With r2SCAN+U ΔSCF, scaled to measurement, we obtain for Ca3Y2Si3O12 (Ia-3d) an est. first 4f-to-5d transition energy of Ce(III) in absorption of 2.65 eV.
Calculations on SiI2 (P6_3/m) with HSE06 yield a theoretical min. direct gap of 1.87 eV.
Calculations on ZrNi4Zn (211) (F-43m) (without spin polarization) with r2SCAN yield an E_surf of 2.3 J/m².
Calculations on Ru2HfAl (210) (Fm-3m) with r2SCAN yield a work function Φ of 4.0 eV.
With HSE06, we obtain for BeP2 (C2/c) a theoretical band-gap energy of 1.6 eV.
With HSE06, we obtain for IrBe4Al (F-43m) a theoretical band-gap energy of 1.2 eV.
Calculations on CsIrPtSiAs (Imm2) with PBEsol yield a net magnetization of 0.0 Bohr magnetons per atom.
Calculations on W2SeS3 (P-6m2) with HSE06 yield a theoretical band-gap energy of 1.4 eV.
With r2SCAN, we obtain for ilmenite-type CaSnO3 a net magnetization of 0.0 Bohr magnetons per atom.
With HSE06, we obtain for ScMoO3 (P-1) a net magnetization of 0.0 Bohr magnetons per atom.
With r2SCAN, we obtain for Lu6Zr21C26 (Fm-3m) a maximum magnetic moment on an individual atom of 0.02 μ_B, a volume magnetization μ0M of 0.02 T and an abs((N_↑ − N_↓)/(N_↑ + N_↓)) at EF of 8 %.
Calculations on ThHf2Se6 (P-31m) with r2SCAN+rVV10 yield a compression modulus of 32 GPa.
Calculations on Ho3Th2Pa3O16 (Im-3m) with HSE06 yield an E_form of -3.9 eV/atom.
Calculations on the (110) surface of PdAlTe2 (I-42d) with r2SCAN+rVV10 yield an E_surf of 0.2 J/m².
With r2SCAN, we obtain for Sr2Ir3Ga (R-3m) a theoretical band-gap energy of 0.0 eV.
Calculations on Cs2GeTe2S (C2/m) with HSE06 yield a theoretical band-gap energy of 2.4 eV.
With r2SCAN+rVV10, we obtain for NdHTe (P4/nmm) an E_form of -1.3 eV/atom.
Calculations on CdZn2O3 (310) (Cmc2_1) with r2SCAN yield an E_surf of 1.0 J/m².
Calculations on Hf3TiPoTe (P4mm) with r2SCAN+D4 yield a shear modulus of 32 GPa and a modulus of elasticity of 79 GPa.
With r2SCAN+U, we obtain for ZnAlCrO4 (Imma) a maximum magnetic moment on an individual atom of 2.43 μ_B, a volume magnetization μ0M of 0.00 T and an energy gain of the FM state over the most stable alternative spin configuration of -14.5 meV per magnetic atom.
With r2SCAN, we obtain for ScTiO3 (Pnma) an atomic volume of 10 Å³/atom.
With HSE06+D3, we obtain for Cd2PCl (I-42d) a theoretical band-gap energy of 2.0 eV.
Calculations on NaCa2NiCl3 (P4/mmm) with r2SCANh yield a net magnetization of 0.0 Bohr magnetons per atom.
With DD-r2SCANH, we obtain for Si7B5C7 (Cm) a theoretical band-gap energy of 3.3 eV.